Simulation summary

PBEsol on HSE06 geometries gives a substitutional niobium dopant in diamond cubic Si (charge -1, spin 1, about Td symmetry, nucleus: Si with 3 Si at 2.34 Å and 1 Nb at 2.50 Å, 2.5 Å from the atom with the most spin, mean of 4 alike) a net unpaired spin inside the atomic Voronoi polyhedron of 0.052 electrons.